Relaxed structures from a DFT study of these cases:
- rock-salt SrO with 1 Be for Sr in 16 formula units; stress-free
- wurtzite SrO with 1 Be for Sr in 16 formula units; stress-free
- wurtzite BeO; stress-free

They can include metastable forms, forms that only their symmetry keeps from distorting, and reference structures, such as a clean host or a free molecule. Many lattices were held, and may come from another functional. Learned potentials proposed many of the starting structures, and made any amorphous part.

A crystal, started in the rock salt structure (BeSr15O16), relaxed in PBEsol with the lattice free:
{"group": "R3m", "cell": {"a": 14.325, "c": 8.956}, "sites": [["Be", "3a", 0, 0, 0.3766], ["O", "3a", 0, 0, 0.7531], ["O", "9b", 0.0014, 0.5007, 0.7535], ["O", "9b", 0.0648, 0.1295, 0.4044], ["O", "9b", 0.1838, 0.0919, 0.0621], ["O", "18c", 0.081, 0.4128, 0.4123], ["Sr", "9b", 0.0048, 0.5024, 0.2468], ["Sr", "9b", 0.0817, 0.1635, 0.9242], ["Sr", "9b", 0.1717, 0.0858, 0.5925], ["Sr", "18c", 0.0916, 0.4208, 0.9114]]}

A crystal, started in the rock salt structure (BeSr15O16), relaxed in r2SCAN+rVV10 with the lattice free:
{"group": "R3m", "cell": {"a": 14.361, "c": 8.987}, "sites": [["Be", "3a", 0, 0, 0.3762], ["O", "3a", 0, 0, 0.7524], ["O", "9b", 0.0011, 0.5006, 0.7537], ["O", "9b", 0.0645, 0.1289, 0.4038], ["O", "9b", 0.1835, 0.0918, 0.0622], ["O", "18c", 0.081, 0.4127, 0.4126], ["Sr", "9b", 0.0052, 0.5026, 0.2464], ["Sr", "9b", 0.0818, 0.1635, 0.9242], ["Sr", "9b", 0.1718, 0.0859, 0.5926], ["Sr", "18c", 0.0919, 0.4212, 0.9116]]}

A crystal, started in the rock salt structure (BeSr15O16), relaxed in LDA with the lattice free:
{"group": "R3m", "cell": {"a": 14.162, "c": 8.855}, "sites": [["Be", "3a", 0, 0, 0.3752], ["O", "3a", 0, 0, 0.7523], ["O", "9b", 0.0011, 0.5006, 0.7539], ["O", "9b", 0.0649, 0.1298, 0.4038], ["O", "9b", 0.1839, 0.0919, 0.0619], ["O", "18c", 0.0808, 0.4129, 0.4127], ["Sr", "9b", 0.0056, 0.5028, 0.2462], ["Sr", "9b", 0.0819, 0.1637, 0.9241], ["Sr", "9b", 0.1716, 0.0858, 0.5926], ["Sr", "18c", 0.0917, 0.4211, 0.9119]]}

A crystal, started in the wurtzite structure (1 Be, 16 O and 15 Sr atoms), relaxed in PBEsol with the lattice free:
32
Lattice="8.4798 -0.2148 -0.0564 -0.2306 7.2369 5.1187 0.1409 -7.1788 5.0558" pbc="T T T"
O 4.023 2.355 1.847
Sr 6.203 1.061 1.982
Sr 8.472 -2.585 2.153
O 6.269 -1.444 2.211
O 2.157 -1.261 2.236
O 8.383 2.227 2.181
Sr 4.197 -2.708 2.279
Sr 1.966 1.148 2.271
O 6.271 0.979 4.61
O 6.876 -6.376 4.696
O 8.431 -2.496 4.719
Sr 6.3 -1.407 4.718
O 2.048 1.158 4.737
Sr 4.205 2.254 4.664
O 3.966 4.682 4.746
O 2.556 -5.598 4.846
Sr 0.232 -4.704 4.762
O 3.886 -3.027 4.85
Sr 2.092 -1.263 4.797
Sr -0.092 2.368 4.796
O -0.11 4.843 4.811
Sr 6.186 5.74 4.788
Sr 2.021 6.061 4.839
Be 3.626 -4.525 5.381
O 4.245 2.25 6.975
O 6.279 -1.385 7.241
Sr 8.441 -2.523 7.298
Sr 4.144 -2.439 7.317
O -0.045 2.469 7.333
O 2.104 -1.12 7.353
Sr 6.254 1.078 7.414
Sr 2.144 1.305 7.376

A crystal, started in the wurtzite structure (1 Be, 16 O and 15 Sr atoms), loosely relaxed in r2SCAN+rVV10 with the lattice free:
32
Lattice="8.4948 -0.2464 -0.0586 -0.2584 7.2704 5.1381 0.1659 -7.2086 5.0705" pbc="T T T"
O 4.023 2.352 1.848
Sr 6.2 1.041 1.988
Sr 8.487 -2.624 2.159
O 6.282 -1.472 2.216
O 2.169 -1.269 2.248
O 8.392 2.209 2.188
Sr 4.202 -2.739 2.28
Sr 1.957 1.145 2.28
O 6.271 0.952 4.63
O 6.902 -6.421 4.707
O 8.451 -2.537 4.733
Sr 6.301 -1.454 4.733
Sr 4.21 2.252 4.67
Sr 0.257 -4.72 4.774
Sr 2.109 -1.272 4.812
O 2.045 1.158 4.755
Sr -0.096 2.384 4.813
O 3.944 4.688 4.767
O -0.132 4.872 4.83
Sr 6.173 5.745 4.804
O 2.595 -5.631 4.86
O 3.905 -3.066 4.866
Sr 2.007 6.101 4.858
Be 3.656 -4.56 5.397
O 4.255 2.248 6.996
Sr 8.456 -2.56 7.318
Sr 4.146 -2.465 7.346
O 6.289 -1.418 7.266
O 2.112 -1.125 7.375
Sr 6.26 1.058 7.427
Sr 2.144 1.308 7.399
O -0.043 2.486 7.359

A crystal, started in the wurtzite structure (1 Be, 16 O and 15 Sr atoms), loosely relaxed in LDA with the lattice free:
32
Lattice="8.3862 -0.2338 -0.0549 -0.2458 7.1542 5.0598 0.158 -7.0955 4.9961" pbc="T T T"
O 3.977 2.316 1.828
Sr 6.124 1.031 1.966
Sr 8.378 -2.571 2.131
Sr 4.15 -2.684 2.247
O 6.203 -1.439 2.184
O 2.138 -1.249 2.215
Sr 1.934 1.131 2.245
O 8.282 2.179 2.157
O 6.808 -6.315 4.641
O 6.197 0.941 4.568
Sr 4.158 2.218 4.596
Sr 0.248 -4.65 4.703
O 8.341 -2.489 4.665
Sr 6.215 -1.429 4.667
Sr 2.082 -1.255 4.741
O 2.022 1.141 4.687
Sr -0.093 2.342 4.742
O 3.903 4.62 4.7
Sr 6.105 5.655 4.733
O 2.549 -5.547 4.785
O 3.868 -2.998 4.791
O -0.117 4.793 4.756
Sr 1.987 6.007 4.784
Be 3.614 -4.486 5.313
O 4.198 2.215 6.889
Sr 8.35 -2.512 7.212
Sr 4.098 -2.419 7.238
O 6.214 -1.388 7.163
O -0.047 2.443 7.247
O 2.085 -1.111 7.263
Sr 6.182 1.048 7.316
Sr 2.115 1.288 7.288
